Computed values

RPBE predicts that GaAlN2 in Pmn21 has an E_f of -0.72 eV per atom.
DFT (LDA) gives 4H-SiC in P63mc (started as P63mc) (remark: doubtful: it includes the strain energy of another functional's geometry) an E_f of -0.29 eV per atom. Experimentally, SiC (P63mc) has a formation enthalpy of -66.6 kJ/mol (4H).
r2SCAN+rVV10 gives ordered Sn0.5Ge0.25Si0.25O2 in Pm an electron effective mass m* of 0.24 m₀.
PET-OMat-S (machine-learned potential) predicts that Ag2SrAs2 in P4/nmm (remark: without LO-TO splitting) has a top zone-centre optical mode of 199 1/cm.
Stillinger-Weber (force field) gives ordered Hg0.4Zn0.6S0.8Se0.2 in Imm2 (+1.5% shear strain between [100] and [010]) an E(ε) − E(0) of 0.288 meV/atom and a shear stress τ of 0.275 GPa.
DFT (PBEsol) gives Al2AsSb in P-4m2 (+1% uniaxial strain along [110]) a lowest q = 0 optical phonon frequency ν_opt (minus sign if imaginary) of 74.30 1/cm.
DFT (r2SCAN) gives TiS2 in P-3m1 (+1% biaxial strain in the (0001) plane) (remark: doubtful) a density of states within about 0.2 eV of the Fermi energy of 0.075 states/eV per atom.
HSEsol gives SnInNaO4 in Pmc21 (on the lattice of CuInSnO4) a calculated direct gap E_g,dir of 3.280 eV.
DFT (PBEsol) predicts that SrYIr4C4 in F222 (at 6 GPa) has a lattice parameter a of 6.389 Å, a unit-cell parameter b of 9.237 Å, a unit-cell edge length c of 9.284 Å, a D_calc of 12.04 g cm⁻³, an average nearest-neighbor distance of 2.147 Å and a distance from iridium to the closest atom in its first coordination shell of 1.960 Å.
DFT (PBE) predicts that CoFe5Te6 in P-3m1 (remark: doubtful) has a unit-cell edge length c of 15.24 Å.
WC gives BiHgCs2F6 in Fm-3m (remark: doubtful: it includes the strain energy of another functional's geometry) an E_f of -2.20 eV per atom.
DFT (PBEsol) predicts that Pb2SSe in P3m1 has a D_calc of 6.558 g cm⁻³, an average nearest-neighbor distance of 2.909 Å, a lattice parameter a of 5.037 Å, a unit-cell edge length c of 6.054 Å and a mean bond length between the Pb site and its 4 nearest neighbours of 2.921 Å.